Computed values

Formula  Case  Functional  Remark  Result
α-cristobalite SiO2(101) surface with 4.9 single silanol groups/nm²  reaction In-O-H* + SiH3(NiPr2) → In-O-SiH3* + HNiPr2 (next cycle's ligand exchange; following O-H* + InMe3 → O-InMe2* + CH4 and then O-InMe2* + H2O → O-InMe(OH)* + CH4 and then O-InMe(OH)* + H2O → O-In(OH)2* + CH4; the grafted In is bonded to one O and one OH of the surface), slab area 1.63 nm² per cell  HSE06-D3(BJ)//r2SCAN+rVV10 with a ωB97M-V cluster correction  not checked against measurements; the starting surface has a lower form  adsorption energy prior to reaction (negative values indicate binding) -0.59 eV
β-Si3N4(0001) with mixed NH2 (6.0 per nm²) and NH (6.0 per nm²) termination  reaction N-H* + Ni(acac)2 → N-Ni(acac)* + Hacac (first ligand exchange), periodic surface cell, 1.50 nm²  ωB97M-V//r2SCAN+rVV10  not checked against measurements  adsorption energy prior to reaction, negative for binding -1.62 eV; reaction energy with both reactants and products at infinite separation 0.79 eV; reaction energy at the most stable site found, from separated reactants to separated products -0.29 eV; energy of reaction from isolated reactants to adsorbed products, before any product desorbs -0.10 eV; desorption energy E_des (gaseous product) 0.89 eV
hydroxylated monoclinic HfO2(-111), with 2.3 terminal OH and 2.3 bridging OH per nm²  reaction O-H* + V(NMe2)4 → O-V(NMe2)3* + HNMe2 (first ligand exchange), 1.31 nm² cell  rev-vdW-DF2//r2SCAN+rVV10  not checked against measurements  adsorption energy prior to reaction, negative for binding -1.08 eV; reaction energy with both reactants and products at infinite separation -1.19 eV; reaction energy at the most stable site found, from separated reactants to separated products -2.19 eV; energy of reaction from isolated reactants to adsorbed products, before any product desorbs -1.67 eV; desorption energy E_des (gaseous product) 0.48 eV
(100) surface of LiF  ligand transfer F* + HCOOH → HCOO* + HF, which hands HCOO to a top Li atom (originally bonded to 5 F), 1.18 nm^2 surface supercell  r2SCAN+rVV10  not checked against measurements  pre-reaction adsorption energy, negative for a bound state -0.66 eV
Si(100)-(2×1), with one H on each dimer atom  reaction Si-H* + WCl5 → Si-WCl4* + HCl (ligand exchange on a hydrogen-ended surface), 1.18 nm² cell  RPBE//r2SCAN+rVV10  not checked against measurements  adsorption energy prior to reaction (negative values indicate binding) 0.49 eV; E_rxn (non-interacting reactants to non-interacting products) 0.80 eV; E(adsorbed products before desorption) − E(separated reactants) 1.40 eV; desorption energy of the gaseous byproduct -0.60 eV
bare α-Al2O3(0001)  reaction GaEt3 → GaEt2* + Et* (dissociative adsorption), slab area 1.37 nm² per cell  RPBE//r2SCAN+rVV10  not checked against measurements  adsorption energy prior to reaction (negative values indicate binding) -0.13 eV; reaction energy relative to the separated reactants -0.44 eV; ΔE from the isolated reactants to the product at the lowest-energy site found -0.64 eV
otherwise H-terminated Ge(001)-(2×1)  reaction Al(CH3)3(g) → Al(CH3)2* + CH3* (dissociative adsorption) at the two atoms of one dimer (bare Ge and bare Ge), periodic surface cell, 2.56 nm²  RPBE//r2SCAN+rVV10  not checked against measurements  adsorption energy prior to reaction, negative for binding 0.08 eV; reaction energy relative to the separated reactants -0.94 eV
bare rutile SnO2(110) slab  etch step NF3(g) → 2 F (each on 1 Sn) + NF (on 1 O) (NF3 breaking its N-F bond), supercell cross-section 1.29 nm²  HSE06-D3(BJ)//r2SCAN+rVV10  not checked against measurements; sensitive to the slab's thickness  pre-reaction adsorption energy (negative = favorable) -0.28 eV; reaction energy from separated reactants to product -3.50 eV
diamond(111), with one H on each top C atom  etch step (*C)3CH + CF3(g) → (*C)3C• + CHF3(g) (CF3• taking H), 0.88 nm² cell  HSE06-D3(BJ)//r2SCAN+rVV10 with a CCSD(T) cluster correction  not checked against measurements  pre-reaction adsorption energy (negative = favorable) -0.14 eV; E_rxn (non-interacting products minus non-interacting reactants) -0.25 eV; ΔE_rxn from isolated reactants to adsorbed products (before desorption) -0.49 eV; desorption energy E_des of the volatile product 0.24 eV
hydroxylated ZrO2(-111) of the monoclinic phase, with 4.5 bridging OH groups per nm²  reaction O-H* + Zr(OMe)4 → O-Zr(OMe)3* + MeOH (first ligand exchange), slab area 1.33 nm² per cell  RPBE//r2SCAN+rVV10  not checked against measurements; includes a rearrangement of the surface  adsorption energy prior to reaction (negative values indicate binding) -1.26 eV
InAs (110) surface, otherwise clean  reaction AsH2C(CH3)3(g) + CH3* → AsHC(CH3)3* + CH4(g) (exchange with a surface group; the molecule's H atom bonds to the surface group's C atom, and the rest of the molecule stays on the surface) at a surface In atom, with an H-terminated As neighbour, 1.57 nm² supercell  ωB97M-V//r2SCAN+rVV10  not checked against measurements  adsorption energy prior to reaction, negative for binding -1.09 eV; reaction energy with both reactants and products at infinite separation -1.12 eV; energy of reaction from isolated reactants to adsorbed products, before any product desorbs -1.40 eV; desorption energy E_des (gaseous product) 0.28 eV
adsorbate-free GaAs(110)  etch step NF3(g) → F (on 1 Ga) + NF2 (on 1 As) (NF3 breaking its N-F bond), supercell cross-section 1.35 nm²  RPBE//r2SCAN+rVV10  not checked against measurements  pre-reaction adsorption energy (negative = favorable) 0.20 eV; reaction energy from separated reactants to product -1.44 eV
hydroxylated β-Ga2O3(010) with 5.8 terminal and 5.8 bridging OH/nm²  reaction OH* + MeOH → OMe* + H2O (surface group's replacement), periodic surface cell, 1.37 nm²  RPBE//r2SCAN+rVV10  not checked against measurements  adsorption energy prior to reaction, negative for binding -0.06 eV; reaction energy with both reactants and products at infinite separation 0.22 eV; energy of reaction from isolated reactants to adsorbed products, before any product desorbs -0.06 eV; desorption energy E_des (gaseous product) 0.28 eV
Ge(001)-(2×1):H  reaction BCl3(g) + H* → BCl2* + HCl(g) (exchange with a surface group; the two bonds swap partners) at a surface Sn atom next to Ge, periodic surface cell, 2.56 nm²  rev-vdW-DF2//r2SCAN+rVV10  not checked against measurements  adsorption energy prior to reaction, negative for binding -0.39 eV; reaction energy with both reactants and products at infinite separation 0.55 eV; energy of reaction from isolated reactants to adsorbed products, before any product desorbs 0.36 eV; desorption energy E_des (gaseous product) 0.19 eV
fivefold site of ScF3(100)  ligand transfer F* + TiCl4 → Cl* + TiFCl3, which hands Cl to a top Sc atom (originally bonded to 5 F), 1.62 nm^2 surface supercell  r2SCAN+rVV10  not checked against measurements  pre-reaction adsorption energy, negative for a bound state -1.74 eV; energy of the separated products relative to the separated reactants -0.17 eV; energy of reaction from the isolated reactants to the adsorbed products, without desorption -0.95 eV; desorption energy of the product molecule 0.78 eV
3C-SiC(001)-2x1, H-covered except at the site  reaction C2H4(g) → C2H4* (addition to dangling bonds; one C atom bonds to each site) at the two atoms of one dimer (bare Si and bare Si), periodic surface cell, 1.52 nm²  rev-vdW-DF2//r2SCAN+rVV10  not checked against measurements; its electronic state is in doubt; one of the step's bonds has already formed  adsorption energy prior to reaction, negative for binding -0.70 eV
(0001) surface of LaF3  ligand transfer F* + HI → I* + HF, which hands I to a top La atom (originally bonded to 9 F), 1.33 nm^2 surface supercell  rev-vdW-DF2//r2SCAN+rVV10  not checked against measurements; other bonds change too  pre-reaction adsorption energy, negative for a bound state -0.25 eV; energy of the separated products relative to the separated reactants -0.05 eV; energy of reaction from the isolated reactants to the adsorbed products, without desorption -0.51 eV; desorption energy of the product molecule 0.46 eV